Calculated properties

Task: estimate the ωB97M-V//ωB97X-D3(BJ) result for the gas-phase dissociation CH2FCN⁻ (much stretched) → CH2F⁻ + CN (parent molecule: fluoroacetonitrile) (remark: not checked against measurements).
Answer: ΔE of dissociation at 0 K 5.02 eV

Task: estimate the LDA result for wurtzite-phase Al0.67Sc0.33N in which arsenic occupies 2.08% of the anion positions (zero pressure, one Al32Sc16N47As SQS, single-domain state) (remark: not checked against measurements).
Answer: piezoelectric coefficient e33 2.68 C m⁻², piezoelectric coefficient e31 -0.76 C m⁻², piezoelectric coefficient e15 -0.27 C m⁻² and effective piezoelectric stress coefficient e31,f of a clamped film -2.57 C m⁻²

Q: What does RPBE + Boltzmann transport give for CaNi2Si2 [I4/mmm, no. 139] (remark: the same calculation in r2SCAN missed its lab check)?
A: The phonon-limited electrical resistivity along a at 673 K is 34.8 micro-ohm cm, the c-axis phonon-limited resistivity at 673 K is 31.2 micro-ohm cm and the phonon-limited electrical resistivity at 673 K, averaged over directions is 33.5 micro-ohm cm.

Task: estimate the LDA result for polar o-ZrO2 with 3.12% of the cations replaced by Sr and 1.56% of the O sites left vacant as compensation (zero stress, single Zr31SrO63 SQS, single domain, axis 1 ∥ long axis, axis 3 ∥ P (fluorite reference)) (remark: not checked against measurements).
Answer: piezoelectric coefficient e33 -1.74 C m⁻², piezoelectric coefficient e31 -1.01 C m⁻², piezoelectric coefficient e32 -1.81 C m⁻², piezoelectric coefficient e15 -0.15 C m⁻² and piezoelectric coefficient e24 0.71 C m⁻²

Task: estimate the harmonic transition-state theory on optB88-vdW//rev-vdW-DF2 result for the reaction SiHCl* → SiH* + Cl* on Co(0001) (remark: the same calculation in rev-vdW-DF2 missed its lab check on barriers).
Answer: log10 of the forward rate constant in s⁻¹ at 200 °C 11.6, log10 of the forward rate constant in s⁻¹ at 300 °C 11.7, log10 of the forward rate constant in s⁻¹ at 400 °C 11.8 and log10 of the site-normalized backward rate constant in s⁻¹ at unit coverages, 300 °C 7.6

Q: What does RPBE//rev-vdW-DF2 give for the reaction Ir(acac)(CO)* → Ir(CO)* + acac* on Si-terminated IrSi(011) (axes b < a < c) (acac: acetylacetonate) (remark: the barrier may be far too high, as the path may not begin at the reactant's lowest pose)?
A: The activation energy from the adsorbed reactant is 1.13 eV.

Task: estimate the r2SCAN result for O-site F next to a La vacancy in hexagonal La2O3 [P-3m1, no. 164] (ground-state configuration in each charge state) (remark: the supercell may bias an open shell's anisotropy; not checked against measurements).
Answer: lowest principal value of the force dipole tensor at defect charge q = -3, Fermi level at the top of the valence band (positive when it dilates the crystal) 2.7 eV, intermediate principal double-force moment of the defect (elastic dipole, positive = expansive), charge -3, Fermi level at the top of the valence band 11.5 eV and highest principal component of the elastic dipole tensor, P_max (charge state -3, Fermi level at the valence band maximum, positive for expansion of the host) 11.5 eV

Task: estimate the HSE06-D3(BJ)//r2SCAN+rVV10 result for the reaction PH3 → PH2* + H* on a-Al2O3 with a surface OH coverage of 7.2 per nm² (1.11 nm² of surface per supercell) (remark: not checked against measurements; one patch of a glass that a learned potential made; the slab has a lower form).
Answer: ΔE, separated reactants → adsorbed products, annealed surface 1.29 eV

Task: estimate the r2SCAN+rVV10 result for (01-12)-oriented Cr2O3 with a clean surface (periodic surface cell, 1.32 nm² in area).
Answer: slab VBM vs. vacuum -5.16 eV and CBM of the slab vs. vacuum -3.45 eV

Task: estimate the r2SCAN+rVV10 result for the reaction Si-O + H2O → Si-OH + H-O of one molecule with one Si-O bond in porous organosilicate glass (SiCOH) with two methyl groups to three Si (modelled as Si27C18O45H54) (at one 1.63 Å bond picked as typical, with the attacked Si bonded to 3 O and 1 C, and the leaving O to 2 Si at an angle of 133° to the bond, at the transition state) (remark: the glass is a bond-switching model).
Answer: imaginary frequency (rest of the glass fixed) 577 cm^-1, leaving-group distance d(Si–O_lg) at the attacked Si 1.88 Å, separation between the Si under attack and the incoming molecule's O 1.89 Å, distance between the O of the molecule and the transferred H 1.27 Å and distance between the leaving O and the transferred H 1.14 Å

Q: What does r2SCAN give for interstitial Ti in TaC [Fm-3m] (remark: not checked against measurements)?
A: The Ti defect formation energy (reference: elemental bulk Ti) is 8.90 eV.

Q: What does r2SCAN give for a freestanding 1.05 nm thick membrane with (100) surface orientation, made of IrAl [Pm-3m, no. 221] (conduction along [010] at 300 K, 7 layers of atoms, each face ending in aluminum) (remark: not checked against measurements; magnetic here, unlike the bulk, perhaps spuriously)?
A: The ballistic conductance per unit width G/W is 6.04 G₀/nm, the ballistic conductance per unit area is 0.446 ×10¹⁵ S/m², the ballistic conductance per unit area relative to bulk is 1.38, the conductivity relative to bulk at the same constant relaxation time is 1.15 and the percentage of ballistic conductance carried by majority-spin electrons is 75 %.

Task: estimate the rev-vdW-DF2 result for cyclo[C(CC)CCHCHCH] adsorbed on Al/Ni-terminated NiAl(110).
Answer: net adsorbate charge (Bader partitioning of the electron density) -2.21 e, work function shift on adsorption at 1 adsorbate per 0.94 nm² -0.32 eV and highest harmonic vibrational frequency of the adsorbate 3134 cm^-1

Q: What does r2SCAN on r2SCAN+rVV10 geometries give for the reaction Si-H + HF → Si-F + H2 of one molecule with one Si-H bond in amorphous hydrogenated silicon with 10 at.% hydrogen content (simulated as H12Si108) (at one 1.49 Å bond picked for a low transition state, with the attacked Si bonded to H at 1.49, H at 1.49, Si at 2.30 and Si at 2.30 Å, and the leaving H to Si at 1.49 Å, the 2nd of 2 such) (remark: barely checked against measurements; a learned potential made the glass; other bonds change too; probably about 0.2 eV too low, to judge by coupled cluster on molecules; the highest of 2 saddles)?
A: The energy barrier relative to the most stable pre-reaction complex at the bond is 1.45 eV.

Task: estimate the HSE06//r2SCAN+rVV10 result for the reaction HBr(g) → HBr(surface, split or whole) on bare HfO2(001) (monoclinic, rearranged, 2.8 HBr adsorbed per nm²) (periodic surface cell, 1.05 nm² in area) (remark: not checked against measurements).
Answer: average reaction energy from zero to this coverage -1.77 eV and incremental reaction energy, averaged from 0.9 per nm² up to this coverage -1.40 eV

Task: estimate the r2SCAN on HSE06 geometries result for an interstitial Au atom in alpha-quartz SiO2 (charge +2, spin 1/2, about C2 symmetry, nucleus: Si with 4 O at 1.57 to 1.70 Å, 2.91 Å from the atom with the most spin, mean of 2 alike).
Answer: spin-up minus spin-down electron count in the atom's Voronoi cell 0.000 electrons